crystal  symmetry  system  theory  remark  result
wurtzite AlN  P63mc  Re on Al's site, net spin 4 μB at charge 0 and 5 μB at charge -1, in a metastable form at charge 0  HSE06 + one-dimensional multiphonon theory  such values missed their lab check badly, and real capture can be far faster  electron capture cross-section σ_n at 300 K via direct multiphonon emission, defect charge q = 0 before capture 6.7e-16 cm²; electron capture cross-section σ_n at 150 K via direct multiphonon emission, defect charge q = 0 before capture 4e-16 cm²; electron capture cross-section σ_n at 450 K via direct multiphonon emission, defect charge q = 0 before capture 1.1e-15 cm²; electron capture coefficient C_n at 300 K by direct multiphonon capture, initial charge state 0 1.4e-08 cm³/s; activation energy of the electron capture cross-section near 300 K, charge state 0 0.03 eV
alpha-aluminum(III) oxide  R-3c, no. 167  Hf_Al–H_i, total magnetization (μB): 0 for q = 0, 1 for q = -1  r2SCAN + one-dimensional multiphonon theory with HSE06 coupling  such values missed their lab check badly, and real capture can be far faster  electron capture cross-section σ_n at 300 K via direct multiphonon emission, defect charge q = 0 before capture 1.7e-17 cm²
4H-SiC  P63mc  Al on C's site, on the hexagonal site of C, net spin 2 μB at charge +1 and 1 μB at charge 0  r2SCAN + one-dimensional multiphonon theory with HSE06 coupling  the same atoms are lower as another defect; the spin is unsure; from an extrapolated curve; other routes probably dominate; such values missed their lab check badly, and real capture can be far faster  electron capture cross-section σ_n at 300 K via direct multiphonon emission, defect charge q = +1 before capture 3.6e-22 cm²; hole trapping cross-section at 300 K, direct multiphonon mechanism, trap charge 0 before capture 5.4e-17 cm²
gallium monophosphide  -  Sb_Ga center, total magnetization (μB): 0 for q = +2, 1 for q = +1  r2SCAN + one-dimensional multiphonon theory with HSE06 coupling  other routes probably dominate; such values missed their lab check badly, and real capture can be far faster  hole trapping cross-section at 300 K, direct multiphonon mechanism, trap charge +1 before capture 7.4e-20 cm²
CuAu-I ordered InGaAs2  P-4m2  As on Ga's site, net spin 0 μB at charge +2 and 1 μB at charge +1  r2SCAN + one-dimensional multiphonon theory with HSE06 coupling  such values missed their lab check badly, and real capture can be far faster  electron capture cross-section σ_n at 300 K via direct multiphonon emission, defect charge q = +2 before capture 1.6e-13 cm²; hole trapping cross-section at 300 K, direct multiphonon mechanism, trap charge +1 before capture 4.2e-18 cm²
monoclinic hafnium(IV) oxide  P21/c, no. 14  Si_Hf–H_i, total magnetization (μB): 1 for q = 0, 0 for q = -1  HISS + one-dimensional multiphonon theory with HSE06 coupling  one charge is never the lowest (negative U); one vibration describes it poorly; the host also self-traps holes; from an extrapolated curve; near or past the s-wave limit, so it only shows fast capture; such values missed their lab check badly, and real capture can be far faster  hole trapping cross-section at 300 K, direct multiphonon mechanism, trap charge -1 before capture 9.8e-14 cm²
wurtzite GaN  P63mc  Be on Ga's site next to Sc on Ga's site, net spin 1 μB at charge 0 and 0 μB at charge -1  HISS + one-dimensional multiphonon theory with HSE06 coupling  from an extrapolated curve; near or past the s-wave limit, so it only shows fast capture; such values missed their lab check badly, and real capture can be far faster  hole trapping cross-section at 300 K, direct multiphonon mechanism, trap charge -1 before capture 3.2e-13 cm²
zinc monoxide  -  V_Zn–H_i, total magnetization (μB): 2 for q = +1, 1 for q = 0  DD-r2SCAN + one-dimensional multiphonon theory with HSE06 coupling  the carrier changes its orbital on the way; from an extrapolated curve; such values missed their lab check badly, and real capture can be far faster  hole trapping cross-section at 300 K, direct multiphonon mechanism, trap charge 0 before capture 1.8e-14 cm²
hexagonal lanthanum sesquioxide  P-3m1, no. 164  C_O center, N↑ − N↓ equivalent to 0 μB at q = +4 and 1 μB at q = +3, higher-lying local minimum at q = +4  HSE06 + one-dimensional multiphonon theory  one charge is never the lowest (negative U); the host also self-traps holes; the repulsion is overstated; such values missed their lab check badly, and real capture can be far faster  hole trapping cross-section at 300 K, direct multiphonon mechanism, trap charge +3 before capture 5.4e-24 cm²; hole trapping cross-section at 450 K, direct multiphonon mechanism, trap charge +3 before capture 2.6e-22 cm²; hole capture coefficient C_p at 300 K by direct multiphonon capture, initial charge state +3 4.2e-17 cm³/s; local Arrhenius activation energy of the cross-section for capturing a hole at charge +3, near 300 K 0.25 eV
ordered Hf0.5Zr0.5O2  Pc, no. 7  Si_Hf–V_O, at an O site coordinated by 2 Hf and 1 Zr (mean distance 2.11 Å), magnetic moment 1 μB in charge state -1 and 0 μB in charge state -2  r2SCAN + one-dimensional multiphonon theory with HSE06 coupling  it has rearranged away from the named sites; such values missed their lab check badly, and real capture can be far faster  electron capture cross-section σ_n at 300 K via direct multiphonon emission, defect charge q = -1 before capture 2.7e-17 cm²
beta-gallium sesquioxide  -  C_O–H_i, at the O site with 3 Ga neighbors (average distance 1.91 Å), spin moment 1 μB in the 0 charge state and 0 μB in the -1 charge state  HISS + one-dimensional multiphonon theory with HSE06 coupling  one charge is never the lowest (negative U); other routes probably dominate; depends on where the coupling is taken; such values missed their lab check badly, and real capture can be far faster  electron capture cross-section σ_n at 300 K via direct multiphonon emission, defect charge q = 0 before capture 1.6e-20 cm²
rutile tin(IV) oxide  P42/mnm, no. 136  N_O center, total magnetization (μB): 2 for q = +3, 1 for q = +2  DD-r2SCAN + one-dimensional multiphonon theory with HSE06 coupling  it has rearranged away from the named sites; one charge is never the lowest (negative U); the repulsion is overstated; such values missed their lab check badly, and real capture can be far faster  hole trapping cross-section at 300 K, direct multiphonon mechanism, trap charge +2 before capture 5.7e-21 cm²
β-trisilicon tetranitride  -  P_Si–P_Si, total magnetization (μB): 0 for q = +2, 1 for q = +1  r2SCAN + one-dimensional multiphonon theory with HSE06 coupling  one charge is never the lowest (negative U); the pair isn't bound at some charges; such values missed their lab check badly, and real capture can be far faster  hole trapping cross-section at 300 K, direct multiphonon mechanism, trap charge +1 before capture 8.3e-20 cm²
zinc blende Si0.5Ge0.5  -  B_Si–V_Si, ordered compound, not a random alloy, M_tot(q = -2) = 1 μB, M_tot(q = -3) = 0 μB  HISS + one-dimensional multiphonon theory with HSE06 coupling  the spin is unsure; the same atoms are lower as another defect; a lower electronic state was found; the pair isn't bound at some charges; such values missed their lab check badly, and real capture can be far faster  electron capture cross-section σ_n at 300 K via direct multiphonon emission, defect charge q = -2 before capture 9.9e-19 cm²
zinc monoselenide  -  P_Se center, total magnetization (μB): 1 for q = 0, 0 for q = -1  r2SCAN + one-dimensional multiphonon theory with HSE06 coupling  depends on the cell's size; from an extrapolated curve; near or past the s-wave limit, so it only shows fast capture; such values missed their lab check badly, and real capture can be far faster  hole trapping cross-section at 300 K, direct multiphonon mechanism, trap charge -1 before capture 3.2e-13 cm²
cubic yttrium sesquioxide  Ia-3, no. 206  vanadium substituting for Y, at the Y site with 6 O neighbors (average distance 2.28 Å), spin moment 1 μB in the +1 charge state and 2 μB in the 0 charge state  HISS + one-dimensional multiphonon theory with HSE06 coupling  a real capture probably passes through an excited state; the carrier changes its orbital on the way; the host also self-traps holes; from an extrapolated curve; such values missed their lab check badly, and real capture can be far faster  hole trapping cross-section at 300 K, direct multiphonon mechanism, trap charge 0 before capture 2.4e-18 cm²
C  Fd-3m  S on C's site next to a vacancy of C, net spin 0 μB at charge 0 and 1 μB at charge -1  HSE06 + one-dimensional multiphonon theory  other routes probably dominate; such values missed their lab check badly, and real capture can be far faster  electron capture cross-section σ_n at 300 K via direct multiphonon emission, defect charge q = 0 before capture 2.7e-24 cm²; electron capture cross-section σ_n at 150 K via direct multiphonon emission, defect charge q = 0 before capture 2.6e-24 cm²; electron capture cross-section σ_n at 450 K via direct multiphonon emission, defect charge q = 0 before capture 5.3e-24 cm²; electron capture coefficient C_n at 300 K by direct multiphonon capture, initial charge state 0 4.5e-17 cm³/s; activation energy of the electron capture cross-section near 300 K, charge state 0 0.02 eV
zinc-blende ZnS  F-43m  P on S's site, net spin 0 μB at charge +1 and 1 μB at charge 0  HSE06 + one-dimensional multiphonon theory  one vibration describes it poorly; from an extrapolated curve; such values missed their lab check badly, and real capture can be far faster  hole trapping cross-section at 300 K, direct multiphonon mechanism, trap charge 0 before capture 1.4e-16 cm²; hole trapping cross-section at 150 K, direct multiphonon mechanism, trap charge 0 before capture 3.5e-19 cm²; hole trapping cross-section at 450 K, direct multiphonon mechanism, trap charge 0 before capture 9.4e-16 cm²; hole capture coefficient C_p at 300 K by direct multiphonon capture, initial charge state 0 1.7e-09 cm³/s; local Arrhenius activation energy of the cross-section for capturing a hole at charge 0, near 300 K 0.15 eV
m-zirconium(IV) oxide  -  Zn_Zr center, total magnetization (μB): 1 for q = -1, 0 for q = -2  HSE06 + one-dimensional multiphonon theory  one charge is never the lowest (negative U); the host also self-traps holes; from an extrapolated curve; other routes probably dominate; such values missed their lab check badly, and real capture can be far faster  hole trapping cross-section at 300 K, direct multiphonon mechanism, trap charge -2 before capture 1.2e-14 cm²; hole trapping cross-section at 150 K, direct multiphonon mechanism, trap charge -2 before capture 2.7e-14 cm²; hole trapping cross-section at 450 K, direct multiphonon mechanism, trap charge -2 before capture 6.9e-15 cm²; hole capture coefficient C_p at 300 K by direct multiphonon capture, initial charge state -2 7.5e-08 cm³/s; local Arrhenius activation energy of the cross-section for capturing a hole at charge -2, near 300 K -0.03 eV
diamond cubic Si  Fd-3m  Ga on Si's site next to interstitial Fe, net spin 4 μB at charge +1 and 3 μB at charge 0  HISS + one-dimensional multiphonon theory with HSE06 coupling  the carrier changes its orbital on the way; from an extrapolated curve; other routes probably dominate; such values missed their lab check badly, and real capture can be far faster  hole trapping cross-section at 300 K, direct multiphonon mechanism, trap charge 0 before capture 3.4e-19 cm²
magnesium monoxide  -  Pb_Mg center, total magnetization (μB): 0 for q = +2, 1 for q = +1  HISS + one-dimensional multiphonon theory with HSE06 coupling  other routes probably dominate; such values missed their lab check badly, and real capture can be far faster  electron capture cross-section σ_n at 300 K via direct multiphonon emission, defect charge q = +2 before capture 1.6e-18 cm²
bixbyite In2O3  Ia-3  Ti on In's site next to a vacancy of In, on the In site with 6 O neighbours at a mean 2.18 Å and the In site with 6 O neighbours at a mean 2.19 Å, net spin 2 μB at charge +2 and 1 μB at charge +1  DD-r2SCAN + one-dimensional multiphonon theory with HSE06 coupling  the same atoms are lower as another defect; other routes probably dominate; such values missed their lab check badly, and real capture can be far faster  electron capture cross-section σ_n at 300 K via direct multiphonon emission, defect charge q = +2 before capture 1.2e-17 cm²
h-boron nitride  -  C_N center, total magnetization (μB): 0 for q = +1, 1 for q = 0  DD-r2SCAN + one-dimensional multiphonon theory with HSE06 coupling  such values missed their lab check badly, and real capture can be far faster  hole trapping cross-section at 300 K, direct multiphonon mechanism, trap charge 0 before capture 2.2e-15 cm²
indium gallium zinc oxide  P2/m, no. 10  V_In–H_i, ordered-cation cell, In site, coordination number 6 (O), d_avg = 2.19 Å, M = 1 μB (q = -1), M = 0 μB (q = -2)  DD-r2SCAN + one-dimensional multiphonon theory with HSE06 coupling  from an extrapolated curve; such values missed their lab check badly, and real capture can be far faster  hole trapping cross-section at 300 K, direct multiphonon mechanism, trap charge -2 before capture 6e-15 cm²